Task: estimate the r2SCAN result for the 3C polytype of SiC (F-43m) with nitrogen substituting for 6.25% of the carbon at a dopant density of 3.0×10²¹ cm⁻³ (periodic array of neutral dopants, at the undoped r2SCAN lattice, no spin-orbit coupling) (remark: not checked against measurements).
Answer: ΔE of the lowest split CBM level (doped minus undoped) -0.319 eV, CB-edge spectral weight in the lowest split level 32 %, dopant-induced shift of the second-lowest CBM sublevel -0.008 eV and fraction of conduction-band-edge spectral weight in the second lowest of the split levels 67 %

Task: estimate the r2SCAN result for the (314̄3) twin interface in Re (hcp) (remark: not checked against measurements).
Answer: separation work with plain, relaxed crystal surfaces as the final state 5.69 J m⁻² and ideal work of cleavage of the bulk crystal on the GB planes 7.31 J m⁻²

Task: estimate the HISS result for a Ga dangling bond (backed by three N) with Si in place of the Ga near the interface of Si3N4 on the polar faces of GaN (0.6 Å into the GaN from interface 1, the Ga face, (0001), of GaN against Si3N4) (remark: one site in one model; the defect moves or rebonds away from this site; a nearby site is lower; its depth differs with its charge; a hybrid's energy for a metal is a doubtful reference; not checked against measurements).
Answer: passivation reaction energy (negative if exothermic) exchanging atoms with Si and α-Ga (Fermi level at mid-gap of GaN) -0.50 eV

Task: estimate the r2SCAN result for an interstitial F atom (Fᵢ) in cobalt monosilicide (space group P2₁3) (most stable site, F next to 2 Si and 2 Co) (remark: rough, from a coarse k-mesh).
Answer: relaxation volume 14.4 Å3

Task: estimate the PBEsol result for a lone Ir adatom at an A-type step edge on the Ir(111) surface (remark: the same calculation in r2SCAN+rVV10 missed its lab check on metal adatoms).
Answer: energy change on adsorbing a free atom at the step's foot (negative if bound) -7.881 eV

Q: What does rev-vdW-DF2//r²SCAN+rVV10 give for the reaction N2(g) → N2* (addition to dangling bonds; one N atom bonds to each site) at an atom of a step's edge and a top atom bonded to it (bare Si and bare C) on otherwise H-terminated 4H-SiC(0001̄) with bilayer steps (2.62 nm² cell) (remark: r2SCAN+rVV10 missed its lab check on barriers)?
A: The transition-state energy relative to the adsorbed state is 1.05 eV, the ETS − E(separated reactants) is 0.90 eV, the activation energy of the reverse reaction is 0.13 eV and the energetic span of the reaction path (largest rise from any state to a later one) is 1.05 eV.

Task: estimate the transition-state theory on rev-vdW-DF2//r²SCAN+rVV10 (no better than guessing on published processes) result for the initial uptake of RuO4 after the inhibitor 1,2,4-triazole (100 Pa; a layer with a one-molecule gap in each cell wherever it stays) on clean (100) face of TiN versus amorphous Si₃N₄ carrying 4.3 NH₂ and 4.3 NH groups per square nanometer (precursor at 10 Pa) (remark: this method missed its lab check on sticking probabilities; first steps on ideal surfaces, not a film's selectivity; one patch of a glass that a learned potential made; the limits are for a further step that takes 1 s or no time; the slab has a lower form; this approach missed its lab check on selectivity; uptake on TiN(100) may be too high).
Answer: lower bound of log10 of the TiN(100)-to-Si₃N₄ uptake-rate ratio at 350 °C 7.8 and upper bound of the log10 uptake-rate ratio of TiN(100) to Si₃N₄ at 350 °C 10.1

Task: estimate the LAK result for Heusler Pd₂ScAl (remark: not checked against measurements; the lattice has imaginary phonons at 295 K in one or more functionals).
Answer: ρ₀ × λ, isotropic constant electron mean free path 9.59 ×10⁻¹⁶ Ω m²

Task: estimate the r²SCAN ΔSCF result for an interstitial B atom (Bᵢ) in zinc-blende Si₀.₅Ge₀.₅ (an ordered alloy, charge -1, atom: Ge with 1 B at 2.06 Å and 2 Si at 2.28 to 2.56 Å, part of the defect) (remark: such values missed their lab check; one k-point can split like atoms by about 0.3 eV).
Answer: Ge 2p core-level shift relative to the perfect crystal -0.61 eV, initial-state contribution to the Ge 2p core-level shift relative to the perfect crystal -0.42 eV and final-state relaxation contribution to the Ge 2p BE shift from the perfect-lattice value -0.19 eV

Q: What does RPBE give for coherently strained Ru on Pd(100) (remark: the same calculation in r2SCAN+rVV10 missed its lab check on wetting; the slab's magnetism may be an artefact)?
A: The burial energy per atom of the first monolayer, below the substrate's top layer is -0.79 eV.

Task: estimate the PBEsol + transition-state theory with r²SCAN vibrations result for a native Ti interstitial (Tiᵢ) in titanium disilicide (space group Fddd) (with a the shortest axis and c the longest) (remark: the same calculation in r2SCAN missed its lab check on diffusion in compounds).
Answer: log₁₀ of the defect's own diffusivity parallel to b (cm²/s, not multiplied by defect concentration) at 300 °C -10.1

Task: estimate the HSE06 (partly with r²SCAN force constants) + T-matrix and Boltzmann transport result for Ru at a substitutional site (RuSi) in diamond cubic elemental silicon (space group Fd3̄m) (neutral, 1e20 defects/cm³) (remark: the same calculation in r2SCAN missed its lab check; from a small supercell, whose images affect the defect strongly).
Answer: kL (T = 300 K, boundary scattering length 20 nm) 13.6 W/m·K, kL (T = 300 K, boundary scattering length 100 nm) 26.4 W/m·K and kL (T = 300 K, boundary scattering length 1000 nm) 41.6 W/m·K